a-SiO2 (4.1 OH/nm²), etch step (*O)Si(OH)3 + H2O(g) → *OH + Si(OH)4(g) (H2O breaking the last Si-O back bond; once the site has reacted with 2 H2O), scission of the 1.63 Å bond at the Si with starting Si-O bonds of 1.62, 1.63, 1.63 and 1.63 Å, in-plane cell area 1.45 nm² by HSE06-D3(BJ)//r2SCAN+rVV10 (remark: one patch of a glass that a learned potential made; one site of one small amorphous model; the surface is metastable, as it has a lower form) → theoretical energy gap Eg of the thin slab with its surface states prior to the reaction 7.37 eV, highest occupied level of the slab relative to the vacuum level before reaction -8.79 eV, position of the slab's lowest empty level prior to reaction, with the vacuum level set to zero -1.41 eV, theoretical energy gap Eg of the thin slab with its surface states at the transition state 7.19 eV, theoretical electronic gap of the thin product slab (surface states included, no gas-phase products present) 7.34 eV, vacuum-referenced energy of the slab's highest occupied state after reaction and desorption of any volatile product -8.91 eV
H-terminated Si0.5Ge0.5(100)-(2×1) with one H per dimer atom, etch step (*Ge)(*GeH)(*Si)SiH + HCl(g) → (*GeH)(*Si)SiHCl + *GeH (HCl breaking the Si-Ge back bond), Si site with initial bond lengths Si–H 1.49 Å, Si–Si 2.36 Å, Si–Ge 2.40 and 2.45 Å, cleavage of the 2.40 Å bond, 1.22 nm² surface cell by HSE06-D3(BJ)//r2SCAN+rVV10 (remark: its k-points omit Γ, so the gap may be too wide; one random arrangement of the alloy) → theoretical energy gap Eg of the thin slab with its surface states prior to the reaction 2.07 eV, highest occupied level of the slab relative to the vacuum level before reaction -5.26 eV, position of the slab's lowest empty level prior to reaction, with the vacuum level set to zero -3.19 eV, theoretical energy gap Eg of the thin slab with its surface states at the transition state 2.03 eV, theoretical bandgap of the thin slab with surface states in the adsorbed-product configuration 2.18 eV
(2×1) Si(100) with one fluorine atom chemisorbed on each atom of the surface dimers, etch step F2(g) → F (on a further Si) + F (on the site's neighbour Si and the site's own Si), with the surface's Si-Si (the named bond) parted (the first reaction of F2 near the Si-Si back bond of (*Ge)(*Si)(*SiF)SiF; Ge in place of one of the site's Si neighbours), 1.18 nm² slab model by HSE06-D3(BJ)//r2SCAN+rVV10 (remark: its k-points omit Γ, so the gap may be too wide) → theoretical energy gap Eg of the thin slab with its surface states prior to the reaction 1.88 eV, highest occupied level of the slab relative to the vacuum level before reaction -7.10 eV, position of the slab's lowest empty level prior to reaction, with the vacuum level set to zero -5.21 eV, theoretical bandgap of the thin slab with surface states in the adsorbed-product configuration 1.80 eV
4H-SiC(0001) with a single hydrogen atom chemisorbed on each first-layer Si atom, etch step (*C)3SiH + H2O(g) → (*C)3Si(OH) + H2(g) (H2O replacing H), 0.98 nm² slab model by HSE06-D3(BJ)//r2SCAN+rVV10 (remark: on the hexagonally stacked one of this polytype's two terraces) → theoretical energy gap Eg of the thin slab with its surface states prior to the reaction 3.44 eV, highest occupied level of the slab relative to the vacuum level before reaction -6.51 eV, position of the slab's lowest empty level prior to reaction, with the vacuum level set to zero -3.07 eV, theoretical energy gap Eg of the thin slab with its surface states at the transition state 3.41 eV, theoretical electronic gap of the thin product slab (surface states included, no gas-phase products present) 3.42 eV, vacuum-referenced energy of the slab's highest occupied state after reaction and desorption of any volatile product -6.41 eV
hydroxylated monoclinic ZrO2(001), with 7.5 bridging OH per nm², etch step *Zr + *OH + HBr(g) → *Zr-Br + H2O(g) (HBr turning OH into H2O), 1.07 nm² slab model by HSE06-D3(BJ)//r2SCAN+rVV10 → theoretical energy gap Eg of the thin slab with its surface states prior to the reaction 5.52 eV, highest occupied level of the slab relative to the vacuum level before reaction -7.86 eV, position of the slab's lowest empty level prior to reaction, with the vacuum level set to zero -2.35 eV, theoretical electronic gap of the thin product slab (surface states included, no gas-phase products present) 4.39 eV, vacuum-referenced energy of the slab's highest occupied state after reaction and desorption of any volatile product -7.24 eV, lowest unoccupied orbital energy ε_LUMO of the slab relative to E_vac (post-step, any volatile product removed) -2.86 eV
NH2/NH-terminated a-Si3N4 (4.3 NH2 nm⁻², 4.3 NH nm⁻²), etch step (*N)3Si(NH2) + HF(g) → (*N)2SiF(NH2) + *NH (HF breaking the Si-N back bond, with a neighbouring group of the surface as the proton's relay), scission of the 1.77 Å bond at the Si with starting Si-N bonds of 1.72, 1.75, 1.77 and 1.77 Å, in-plane cell area 1.16 nm² by HSE06-D3(BJ)//r2SCAN+rVV10 (remark: one patch of a glass that a learned potential made; one site of one small amorphous model; the surface is metastable, as it has a lower form) → theoretical energy gap Eg of the thin slab with its surface states prior to the reaction 4.34 eV, highest occupied level of the slab relative to the vacuum level before reaction -5.17 eV, position of the slab's lowest empty level prior to reaction, with the vacuum level set to zero -0.83 eV
(2×1) Ge(100) with one hydrogen atom chemisorbed on each atom of the surface dimers, etch step (*Ge)GeF3 + HF(g) + H2O(g) → *GeH + GeF4(g) + H2O(g) (HF breaking the last Ge-Ge back bond, with H2O as the proton's relay; once the site has reacted with 2 HF), 1.28 nm² slab model by HSE06-D3(BJ)//r2SCAN+rVV10 (remark: its k-points omit Γ, so the gap may be too wide) → theoretical energy gap Eg of the thin slab with its surface states prior to the reaction 1.85 eV, highest occupied level of the slab relative to the vacuum level before reaction -5.67 eV, position of the slab's lowest empty level prior to reaction, with the vacuum level set to zero -3.82 eV, theoretical energy gap Eg of the thin slab with its surface states at the transition state 1.63 eV
clean AlN(11-20), neutral Si atom on Al's site, 1.07 nm² cell by HSE06-D3(BJ)//r2SCAN+rVV10 (remark: its k-points omit Γ, so the gap may be too wide; the reference has a trapped carrier, so it depends on that one's depth) → theoretical gap of the thin slab with its surface states (with Si in the top atomic layer) 2.53 eV, highest occupied level of the slab (with Si in the top atomic layer, relative to vacuum) -4.51 eV, lowest unoccupied level of the slab (with Si in the top atomic layer, relative to vacuum) -1.98 eV, theoretical gap of the thin slab with its surface states (with Si in the second atomic layer) 1.34 eV, highest occupied level of the slab (with Si in the second atomic layer, relative to vacuum) -3.52 eV, lowest unoccupied level of the slab (with Si in the second atomic layer, relative to vacuum) -2.18 eV
Si2N2O (amorphous, surface groups per nm²: 1.7 NH2, 3.4 OH, 3.4 NH), etch step (*NH)2(*O)SiF + HF(g) → (*NH)2SiF2 + *OH (HF breaking the Si-O back bond), site: Si, initial bonds (Å): F 1.59, O 1.64, N 1.69, N 1.71, bond broken: 1.64 Å, cell area: 1.18 nm² by r2SCAN+rVV10 (remark: one patch of a glass that a learned potential made; one site of one small amorphous model; the surface is metastable, as it has a lower form) → theoretical energy gap Eg of the thin slab with its surface states prior to the reaction 4.44 eV, theoretical energy gap Eg of the thin slab with its surface states at the transition state 4.47 eV